Simulation summary

According to LDA on PBEsol geometries, randomly placed Mo atoms on Ta sites in Ta2N [P-3m1] (12.1 per 100 lattice sites, or 18% of the Ta sites) (remark: a cell changed shape, which a film might not allow) has an electronic density of states at the Fermi energy, N(E_F) of 0.46 states/(eV atom).
At the r2SCAN level, an O atom (neighbours Ga at 1.88 Å (which has 4 O), Ga at 1.94 Å (4 O), Ga at 2.15 Å (5 O); 2.92 Å from the defect) at an O vacancy (charge +1; the missing O was bonded to 3 In and 1 Ga; nearest metals Ga at 1.9 Å, In at 2.3 Å, In at 2.6 Å, In at 2.6 Å and Ga at 3.2 Å) in amorphous In-Ga-Zn oxide (In:Ga:Zn = 1:4:1) (remark: a learned potential made the glass; this form is never the stable one in HSE06) shows a s-orbital spin population in the atom's PAW sphere of 0.007 electrons and a n_p↑ − n_p↓ within the atomic PAW sphere of 0.048 electrons.
At the RPBE//r²SCAN+rVV10 level, the reaction OH(surface) + 1/2 F2(g) → F(surface) + 1/2 O2(g) + 1/2 H2(g) on β-Si3N4(0001) with 6.0 OH and 6.0 NH per nm², after replacing 6.0 OH per nm² by F (1.50 nm² cell) (remark: not checked against measurements; the starting surface has a lower form) shows a mean energy of reaction for building up this coverage from zero of -0.80 eV.
At the transition-state theory with Eckart tunneling on r²SCAN-D4//ωB97X-D3(BJ) (ωB97X-V for some structures) level, the gas-phase oxidative addition MoCp(CO)(NO) + H2 → MoH2Cp(CO)(NO) (remark: the same calculation in ωB97M-V missed its lab check on rates; needs a change of spin, so may be far slower; may be far slower at low pressure; the pair may be trapped as a complex; a path in another spin may be far faster) shows a log10 of the rate constant in cm³ molecule⁻¹ s⁻¹ (100 °C, quintet path, high-pressure limit) of -38.5, a log10 of the rate constant in cm³ molecule⁻¹ s⁻¹ (200 °C, quintet path, high-pressure limit) of -32.6, a log10 of the rate constant in cm³ molecule⁻¹ s⁻¹ (300 °C, quintet path, high-pressure limit) of -28.8 and a log10 of the rate constant in cm³ molecule⁻¹ s⁻¹ (400 °C, quintet path, high-pressure limit) of -26.0.
At the DD-RSH-CAM level, Rh at the Al position in B3 aluminum arsenide (remark: less sure for a partly filled d or f shell; a charge may not be stable) shows an E(−/2−) - E_VBM of 2.15 eV and an E_CBM - E(−/2−) of 0.09 eV.
At the r²SCAN+rVV10//rev-vdW-DF2 level, the reaction CCHCH2CO* + O* → CCHCHCO* + OH* on the Ru(0001) surface (remark: the same calculation in rev-vdW-DF2 missed its lab check) shows an energy barrier measured from the isolated adsorbed reactants of 1.39 eV.
According to r²SCAN molecular dynamics, a recoiling Si atom in SiC [P63mc] (4H polytype, on one of the polytype's inequivalent sites, bonded to 4 C, 192-atom cell at 0 K, kicked about 3° off the line of one of its bonds, away from that neighbour, 69° from pointing at a bonded neighbour, 69° from the c axis, on a line that passes 1.6 Å from the C atom 3.2 Å ahead, one trajectory after a recoil of 24.8 eV) has a PKA kinetic energy at t = 3.45 fs of 23.01 eV, a PKA kinetic energy at t = 5.18 fs of 21.48 eV, a PKA kinetic energy at t = 7.87 fs of 19.07 eV, a PKA kinetic energy at t = 11.68 fs of 15.07 eV, a PKA kinetic energy at t = 17.05 fs of 8.88 eV and a PKA kinetic energy at t = 25.52 fs of 3.52 eV.
At the r²SCAN+rVV10 level, a Cl atom (bonded to 3 Rh of the surface; one of 2 alike) of reacted Cl2 (split into 2 × Cl (on Rh)) on uncovered (111) face of rhodium (adsorbed at a surface density of 1.01 × 10¹⁴ per cm²) (remark: other products may be lower) shows a distance from Cl to the nearest surface Rh atom of 2.42 angstrom, a Cl-Rh bond length to surface (max) of 2.44 angstrom and a z − z(top heavy atom of the adsorbate-free surface) of 1.9 angstrom.
According to HSE06+rVV10 on r²SCAN+rVV10 geometries, one Sc atom on free-standing monolayer 1H-MoSe2 with one Se vacancy in the upper face (remark: not checked against measurements) has an energy barrier for penetration through the sheet from above, measured from the landing site of 3.64 eV and a ΔE‡ for upward passage through the sheet, relative to the landing site on the lower face of 1.12 eV.
According to HSE06 on r²SCAN+rVV10 geometries, a free-standing (101) slab of polar orthorhombic (Pca21) Hf0.5Zr0.5O2 with 8 cation layers (polar axis c, Hf and Zr in alternate planes, with 1 × (O²⁻ added on the positive face and O²⁻ taken off on the negative face) per 37 Å² cell) (remark: this method missed its lab check; it may have no barrier to the lower form; only metastable; the k-mesh can miss a band edge) has an IE from the bulk valence band edge (P⁺ face) of 8.31 eV and an ionization energy from the bulk VBM at the negative polar surface of 5.64 eV.
According to harmonic transition-state theory on r²SCAN+rVV10//rev-vdW-DF2, the reaction Ta(CH3)3Cl2* + AlH(CH3)2* → Ta(CH3)3Cl* + AlH(CH3)2Cl* on Al-terminated Al3Ta(110) (remark: the same calculation in rev-vdW-DF2 missed its lab check on barriers; DFT didn't follow the whole path) has a lg(k_rev/s⁻¹) at 300 °C, site-normalised, unit coverages of -6.6.
According to HSE06, missing O atom with N added, near the boundary of amorphous HfO2 on amorphous InGaZn4O7 (at a depth of 1.8 Å in amorphous InGaZn4O7 from interface 1) (remark: one site in one model; a lower structure may be missing; not checked against measurements) has a N binding energy with E_F at the conduction band edge of a-InGaZn4O7 (free-atom reference, positive = bound) of 2.90 eV.
According to r²SCAN-D4//ωB97X-D3(BJ), the electron-induced cleavage of a free InH3(CO) molecule into neutral InH3, the CO⁺ fragment ion and 2 outgoing electrons (remark: not checked against measurements) has a thermochemical onset at 0 K of 14.11 eV.
According to harmonic transition-state theory on r²SCAN+rVV10//rev-vdW-DF2, the elementary step CH3CH* + * → CH3C* + H* on Mo(111) (remark: the same calculation in rev-vdW-DF2 missed its lab check on barriers) has a base-10 logarithm of the forward reaction rate constant in s⁻¹ at 200 °C of 11.7, a base-10 logarithm of the forward reaction rate constant in s⁻¹ at 300 °C of 11.8, a base-10 logarithm of the forward reaction rate constant in s⁻¹ at 400 °C of 11.8 and a lg(k_rev/s⁻¹) at 300 °C, site-normalised, unit coverages of 5.4.
According to r2SCAN, La at the Hf position adjacent to an O vacancy defect in monoclinic hafnia [No. 14] (O sublattice position coordinated by 3 Hf atoms, mean separation 2.08 Å, total spin magnetization 0 μB (charge state +1), 1 μB (charge state 0)) (remark: such energies were too low in their lab check) has a vertical photoluminescence energy for electron capture at charge +1 of 0.24 eV and a Franck-Condon photoionization energy for electron release from charge 0 of 2.57 eV.
At the ωB97M-V//ωB97X-D3(BJ) level, the gas-phase ion-pair formation e⁻ + WO2(OMe)2 → WO(OMe)2⁺ + O⁻ + e⁻ (remark: not checked against measurements) shows a thermochemical onset at 0 K of 12.62 eV.
At the ωB97M-V//ωB97X-D3(BJ) level, the gas-phase dissociation CH2FCH=CH2⁻ (in loosely held pieces) → C2H3 + CH2F⁻ (parent molecule: 3-fluoropropene) (remark: not checked against measurements; the ion is at best metastable) shows a 0 K dissociation energy of 3.89 eV.
At the PBEsol level, rutile TiO2 with 1 Hf for Ti in 8 formula units ((110) film at -2% biaxial strain, space group C2/m) (remark: not checked against measurements; for one orientation of the dopants) shows a frequency of the lowest optical mode at Γ in the 24-atom cell without LO-TO splitting of 42 1/cm and a highest optical phonon frequency at q = 0 (24-atom cell, no non-analytical correction) of 851 1/cm.
At the r²SCAN+rVV10 level, tetragonal (P42/nmc) ZrO2 with Y on 9.38% of the cation sites and V on 9.38% of the cation sites (stress-free, one quasi-random Zr26Y3V3O64 cell) shows a ⟨Z*⟩ of Y of 4.08 e, a ⟨Z*⟩ of Zr of 5.48 e, a ⟨Z*⟩ of V of 4.94 e and a ⟨Z*⟩ of O of -2.65 e.
According to PBEsol, the Co adatom on Si-terminated fluorite CoSi2(311) (bulk-terminated, minimum-surface-energy termination) (remark: the same calculation in r2SCAN missed its lab check on pure metals' adatoms; its lowest form is Si vacancy plus Si adatom plus Co adatom; this ideal face wouldn't be stable in equilibrium) has a barrier height for migration along the [0-11] direction of 1.50 eV, a Q_∥ (E_f + E_m) for diffusion parallel to [0-11], stoichiometric crystal at 300 °C of 2.09 eV, an E_m along [0-11] (from the lowest metastable state on the path) of 1.49 eV and a transition-state energy relative to the unreconstructed defect for migration along [0-11] of 1.50 eV.
At the rev-vdW-DF2 level, the reaction CH2NH2* → CH2* + NH2* on Mo/Si-terminated tetragonal MoSi2(110) (remark: this method missed its lab check) shows a transition-state energy relative to the adsorbed reactant of 1.19 eV.
At the LAK + Boltzmann transport with a constant mean free path level, Li2CdSn [Fm-3m] (r2SCAN structure) (remark: not checked against measurements; the lattice has imaginary phonons at 295 K in one or more functionals) shows a three-axis average of the transverse orbital MR at a field-mean free path product of 100 T nm of 1.6 %, a three-axis average of the transverse orbital MR at a field-mean free path product of 1000 T nm of 38 %, an orbital Δρ/ρ (B ∥ I, three-axis average, Bℓ = 100 T nm) of 1.2 % and an orbital Δρ/ρ (B ∥ I, three-axis average, Bℓ = 1000 T nm) of 15 %.
According to transition-state theory with Eckart tunneling on ωB97M-V//ωB97X-D3(BJ), the gas-phase silylation Ru(C2H5)Cp(CO)2 + SiH4 → Ru(C2H5)(SiH3)(CO)2 + CpH (remark: not checked against measurements) has a log10(k_∞/k_coll) at 100 °C of -30.3, a log10(k_∞/k_coll) at 200 °C of -24.8, a log10(k_∞/k_coll) at 300 °C of -21.2 and a log10(k_∞/k_coll) at 400 °C of -18.7.
At the r²SCAN + Boltzmann transport level, Si-terminated fluorite NiSi2(111) with a flat, clean surface (surface termination: first layer 0.78 Å above second layer ((Ni)), surface unit cell area 151 Å²) (remark: this method missed its lab check on pure metals) shows a diffuse scattering fraction 1 - p (0 for specular scattering) of 0.495, a slope of film resistivity versus inverse thickness per surface, thick-film limit of 15.02 μΩ cm nm, a diffuse scattering fraction 1 - p before relaxation (0 for specular scattering) of 0.498 and a dρ/d(1/t) per surface in the thick-film limit for specularity parameter p = 0 of 30.32 μΩ cm nm.